Calculated properties

According to DFT (PBEsol), Hf_Ti in intermetallic TiTaWRu in P4mm, No. 99 (1-in-8 replacement) has a DOS within ~0.4 eV of EF of 0.573 states/eV per atom. According to HISS+SOC, neutral Cᵢ in Y₃IrAl₃SnGe in P3, No. 143 (27-atom simulation cell) has a DOS within ~0.4 eV of EF of 0.234 states/eV per atom. At the WC level, As substituting for Ge in GeSi7 in R-3m (under +0.8% of biaxial strain in the (0001) plane ({111} on the underlying cubic axes), 25% As) shows a DOS within ~0.4 eV of EF of 0.446 states/eV per atom. At the optB88-vdW level, As substituting for Te (site 2 of 2) in Pt3Se4Te2 in R3 (1 in 8) shows a DOS within ~0.4 eV of EF of 0.313 states/eV per atom.